Calculated properties

Task: estimate the BLYP result for a neutral Si vacancy in GeSi2C2Sn (I-4m2, #119) (30-atom supercell, referenced to the pure elements) (remark: doubtful: it includes the strain energy of another functional's geometry).
Answer: defect formation enthalpy ΔHf 0.05 eV